Computed values

1. reaction Mo(C6H6)2* → Mo(cyclo[CCHCHCHCHCH])(C6H6)* + H* on Mo(110) precovered with 11.4 O per nm², simulation cell of 1.75 nm² in the surface plane: RPBE//rev-vdW-DF2 (remark: the layer has a lower arrangement that the search missed; the barrier may be too high, as the path starts above the reactants' lowest state; the layer rearranges into a higher form than its reference, and a lower one may exist; it binds differently on the clean surface; the clean surface's cell may differ in width) coverage-induced shift of the transition-state energy from its clean-surface value, both relative to the gas phase 0.71 eV
2. Si–Sb pair (neutral atoms, isolated), lowest-energy state found, zero impact parameter, as a function of c.m. collision energy: scalar-relativistic r2SCAN (remark: not checked against measurements) minimum internuclear distance at a collision energy of 1 eV 1.809 Å, minimum internuclear distance at a collision energy of 3 eV 1.730 Å, minimum internuclear distance at a collision energy of 10 eV 1.565 Å, minimum internuclear distance at a collision energy of 30 eV 1.332 Å, minimum internuclear distance at a collision energy of 100 eV 1.036 Å, minimum internuclear distance at a collision energy of 300 eV 0.796 Å
3. Zr at the Cu(111)/TiN(111) coincidence interface with N-terminated TiN, solute coverage 1 atom per 0.66 nm², 4:3 coincidence cell, 30° rotation, TiN strained -2.4% and -2.4%: DFT (r2SCAN) (remark: not checked against measurements; an idealized interface, with no sites tried inside the TiN; the two sides sheared, so it depends on the coverage) surface segregation energy, substitutional solute in bulk Cu to the TiN fracture surface, negative if bound -4.58 eV
4. Na_i in amorphous Ta50C25N25, relaxed from the largest voids, site-averaged: DFT (r2SCAN) (remark: a learned potential made the glass) net atomic charge of Na at its resting site from Bader analysis 0.77 e, atomic volume of Na at its relaxed site from Bader analysis 6.3 Å3, on-site magnetic moment of sodium in its relaxed configuration 0.0 Bohr magnetons, nearest-neighbor distance of Na in the relaxed structure 2.20 Å
5. Ir (Fm-3m), under a constant hydrostatic pressure of 4 GPa, in tension along [100], other stresses relaxed, stress and strain counted from the hydrostatic state: DFT (r2SCAN) (remark: not checked against measurements; in r2SCAN an instability sets in before the peak) ideal tensile strength σ_ideal at the first Cauchy stress maximum 54.4 GPa, engineering strain corresponding to the ideal tensile strength 25 %
6. Cr atom at an interstitial site inside a suspended 2H-MoTe2 monolayer: hybrid DFT (HSE06) (remark: the spin is unsure; such sites, shapes and spins missed their lab check) μ_spin, net, at charge -1 3 Bohr magnetons
7. D88 Zr5Si3, r²SCAN geometry: r2SCAN+SOC (ρ₀λ)_a, constant mean free path 32.4 ×10⁻¹⁶ Ω m², ρ₀λ product along c (constant mean free path approximation) 18.8 ×10⁻¹⁶ Ω m², ρ·λ (constant-MFP model, with ρ taken as 3/Tr σ) 26.1 ×10⁻¹⁶ Ω m²
8. H-terminated Si0.5Ge0.5(100)-(2×1) with one H per dimer atom, etch step (*Ge)2Si(OH)2 + H2O(g) → (*Ge)Si(OH)3 + *GeH (H2O breaking the Si-Ge back bond; once the site has reacted with 1 H2O), reacting Si: initial d(Si-O) = 1.64, 1.65 Å, d(Si-Ge) = 2.38, 2.39 Å, 2.38 Å bond broken, 1.22 nm² supercell: rev-vdW-DF2//r2SCAN+rVV10 (remark: not checked against measurements; one random arrangement of the alloy) binding energy of the reactant to the surface (negative if bound) -0.48 eV, reaction energy ΔEr (product relative to isolated reactants) -0.63 eV
9. amorphous Ga2O3 (a-Ga2O3), O atom (neighbours Ga at 1.84 Å (which has 4 O), Ga at 1.90 Å (5 O), Ga at 1.91 Å (5 O)), sample 1, generated by quenching, no defect introduced, smeared by 1 eV, energy axis anchored to the peak position measured for ZnO: r2SCAN with half a core hole (remark: such values missed their lab check; a learned potential made the glass) O K-edge XANES onset energy at σ = 0.25 Mb 533.15 eV, O K-edge XAS centroid (528–548 eV) 539.55 eV, location of the 1st of 3 maxima in the O K-edge absorption cross-section 535.9 eV, energy position of oxygen K-edge XANES peak 2 of 3 538.5 eV, photon energy at the 3rd of 3 O K-edge absorption maxima 541.0 eV
10. cubic silicon (Fd-3m), [100] compression with full transverse and shear relaxation: DFT-PBEsol compressive load per unit instantaneous area at 0.8% axial shortening 0.96 GPa, compressive load per unit instantaneous area at 2% axial shortening 2.34 GPa, compressive load per unit instantaneous area at 4% axial shortening 4.46 GPa, compressive load per unit instantaneous area at 6% axial shortening 6.22 GPa, compressive load per unit instantaneous area at 8% axial shortening 7.58 GPa, compressive load per unit instantaneous area at 10% axial shortening 8.58 GPa
11. rock salt magnesia, point defect Pd_i: DFT (r2SCAN) (remark: the spin is unsure; a lower state may be missing) unpaired-spin count for q = +3 1, unpaired-spin count for q = +2 0.0, unpaired-spin count for q = +1 1, unpaired-spin count for q = 0 0.0, local magnetic moment on the Pd atom in charge state +3, within its PAW sphere 0.47 Bohr magnetons, local magnetic moment on the Pd atom in charge state +1, within its PAW sphere 0.60 Bohr magnetons
12. Ru(0001)-p(2×2)-O (θ = 1/4, hcp sites), surface Ru atom (bonded to 9 Ru, and to S of the adsorbate; 1.2 Å below the adsorbate-free surface's top heavy atom; one of 2 alike) beside the adsorbed product of the step H2S → SH* + H* (H2S dissociates at a bond to H), θ = 0.99 nm⁻²: RPBE ΔSCF on r2SCAN+rVV10 geometries (remark: the product may have lower forms) Ru 3d5/2 binding energy (referenced to the Fermi level, calibrated to one measured line) 279.70 eV, Ru 3d5/2 core-level shift with respect to the substrate line -0.29 eV
13. rhombohedral indium gallium zinc oxide (R3m), point defect Ti_In, ordered approximant, +1 charged defect, excl. free-carrier scattering, directional avg.: PBEsol (partly with r2SCAN force constants) + T-matrix and Boltzmann transport (remark: the same calculation in r2SCAN missed its lab check on dopants that give free carriers; the defect's scattering is probably a little low; the change in the bonds probably reaches beyond the atoms calculated; the real, disordered material conducts heat much less well) lattice thermal conductivity (LTC) with 1 × 10^17 defects/cm^3 at T = 300 K 23.2 W/mK, lattice thermal conductivity (LTC) with 1 × 10^18 defects/cm^3 at T = 300 K 23.2 W/mK, phonon contribution to the thermal conductivity at 300 K with 1 × 10¹⁹ defects per cm³ 22.9 W/mK, lattice thermal conductivity κL (300 K, 1e20 defects/cm³) 20.7 W/mK, lattice thermal conductivity at 300 K for a defect concentration of 1 × 10²¹ cm⁻³ 14.2 W/mK
14. CH3NH(a) → CH3N(a) + H(a) on CoAl(110)-Al/Co: harmonic transition-state theory on rev-vdW-DF2 (remark: this method missed its lab check on barriers) log₁₀ of the forward rate constant kf (s⁻¹) at 200 °C 10.1, log₁₀ of the forward rate constant kf (s⁻¹) at 300 °C 10.6, log₁₀ of the forward rate constant kf (s⁻¹) at 400 °C 11.1, log10 of the reverse rate constant in s⁻¹ at 300 °C, per site at unit coverages 2.3
15. cation-codoped polar orthorhombic Hf0.5Zr0.5O2 containing Ga (6.25% of cation sites) and Ta (6.25% of cation sites), fully relaxed (zero stress), one Hf14Zr14Ga2Ta2O64 SQS realization, single ferroelectric domain, Voigt axes 1 ∥ long lattice vector and 3 ∥ P counted from fluorite: hybrid DFT (HSE06) (remark: not checked against measurements) piezoelectric coefficient d33 -1.9 pm/V, piezoelectric coefficient d31 -8.4 pm/V, piezoelectric coefficient d32 -1.7 pm/V, piezoelectric coefficient d15 -7.1 pm/V, piezoelectric coefficient d24 8.1 pm/V, d33,f with in-plane substrate clamping, along c -4.13 pm/V
16. a-Ga-Zn-O (cation ratio Ga:Zn = 2:1), O atom (bonded to 2 Ga and 2 Zn; 2.75 Å from the defect) at an O vacancy holding one H (charge +1; as H on metal; the missing O was bonded to 2 Ga and 1 Zn; nearest metals Ga at 1.8 Å, Zn at 2.2 Å, Ga at 2.8 Å, Ga at 3.1 Å and Ga at 3.3 Å): HSE06 on r2SCAN geometries (remark: such values missed their lab check; a learned potential made the glass) ¹⁷O quadrupole coupling C_Q (eQV_zz/h) -2.58 MHz